Simulation summary

1. Sr3BiNiO6 (space group C2/c, monoclinic): PBE+U lattice parameter along the a axis 9.760 Å, cell length b 10.13 Å, unit-cell parameter c 7.029 Å, β (conventional cell) 93.00 degrees
2. LuSi2NbO8 (space group I-4m2, tetragonal): DFT-PBE compression modulus 197 GPa
3. Ti6BSi2 (space group P-62m, hexagonal), +3% biaxial strain in the (0001) plane: DFT-PBE density of states within about 0.2 eV of the Fermi energy 0.635 states/eV per atom, strain energy 22.56 meV atom⁻¹, mean in-plane stress (negative in compression) 7.870 GPa
4. Sr2NbSnO6 (space group P4/m, tetragonal): MACE-MPA-0 (machine-learned potential) Hill-averaged shear modulus G_H 70.23 GPa, VRH-averaged elastic modulus E 177.4 GPa, C11 198.6 GPa, C12 81.53 GPa, C13 78.61 GPa, C33 254.6 GPa
5. LaYLu2O6 (space group P4/mmm, tetragonal): RPBE (remark: doubtful) CBM effective mass 4.81 m0
6. YScTa2O8 (space group P2, monoclinic), +1.6% biaxial strain in the (001) plane: HSEsol calculated band gap 5.70 eV
7. ZnSnO2 (space group P4mm, tetragonal): DFT-r2SCAN CBM effective mass 0.53 m0
8. Sc2InAlO6 (space group R3, rhombohedral), +1% biaxial strain in the (0001) plane: DFT (LDA) directionally averaged hole effective mass (harmonic mean) 1.719 m0
9. IrMn (space group C2/m, monoclinic), +0.75% biaxial strain in the (001) plane: DFT-PBEsol lattice parameter along the a axis 4.647 Å, cell length b 2.703 Å, unit-cell parameter c 4.471 Å, volumetric mass density 15.58 g cm⁻³, mean nearest-neighbour distance 2.606 Å, distance from iridium to the closest atom in its first coordination shell 2.606 Å
10. VTiNbO6 (space group Cm), +3% biaxial strain in the (001) plane: DFT-r2SCAN net spin moment 0.22 μ_B/atom
11. HfTi3O8 (space group Pmmm, orthorhombic): MACE-MPA-0 (machine-learned potential) E_form -3.29 eV/atom
12. Si3N4 (space group Fd-3m), on the lattice of Ge3N4: DFT-PBE calculated band gap 2.61 eV; vs expt.: unstrained Si3N4 (amorphous): band gap = 5.0 eV (approximate value)
13. FePdNi (space group Imm2, orthorhombic), -2% uniaxial strain along [010]: DFT (LDA) net spin moment 1.23 μ_B/atom
14. InB2N2P (space group P3m1, trigonal): SCAN directionally averaged hole effective mass (harmonic mean) 0.331 m0
15. TaVSe5 (space group I4mm, tetragonal): DFT-PBE net spin moment 0.12 μ_B/atom
16. TaWSi2 (space group Pmmm, orthorhombic), at 3 GPa: DFT-PBE calculated band gap 0.00 eV
17. SrMgSe2 (space group R-3m, rhombohedral), -2.25% biaxial strain in the (0001) plane, other dimensions held: DFT-PBEsol mean nearest-neighbour distance 2.811 Å, distance from magnesium to the closest atom in its first coordination shell 2.746 Å, longest Mg bond length in the first coordination shell 2.746 Å
18. Au3Ag3Sn2 (space group Pmm2, orthorhombic), on the lattice of Ni3Ag3Sn2: DFT-PBEsol mean nearest-neighbour distance 2.745 Å, ⟨d_NN⟩ (Au site, 12-fold coordination) 2.785 Å
19. Hf2NbTi5Si8 (space group Pmm2), +1.2% biaxial strain in the (010) plane: MACE-MPA-0 (machine-learned potential) strain energy 1.518 meV atom⁻¹, mean in-plane stress (negative in compression) 1.317 GPa
20. InAl2As3 (space group C222): DFT (LDA) (remark: doubtful: it includes the strain energy of another functional's geometry) E_form -0.37 eV/atom
21. MoCoSi (space group Amm2, orthorhombic), +1% uniaxial strain along [001]: PET-OMAD-S (machine-learned potential) strain energy 1.380 meV atom⁻¹, uniaxial stress σ (positive in tension) 3.570 GPa
22. HfZr2TiN4 (space group Pmm2): DFT (LDA) density of states within about 0.2 eV of the Fermi energy 0.357 states/eV per atom
23. anti-rutile dititanium nitride: DFT-PBE lattice parameter along the a axis 4.953 Å, unit-cell parameter c 3.033 Å, volumetric mass density 4.898 g cm⁻³, mean nearest-neighbour distance 2.079 Å, distance from titanium to the closest atom in its first coordination shell 2.079 Å, longest Ti bond length in the first coordination shell 2.080 Å; vs expt.: a = 4.943, c = 3.036 Å (anti-rutile type, 298 K), density = 4.913 g/cm³ (X-ray density)
24. MgMn2Se4 (space group Fd-3m, cubic), on the lattice of MgMn2S4: DFT (LDA) density of states within about 0.4 eV of the Fermi energy 0.708 states/eV per atom, DOS spin polarization near E_F -73.83 %, maximum local spin moment 1.916 Bohr magnetons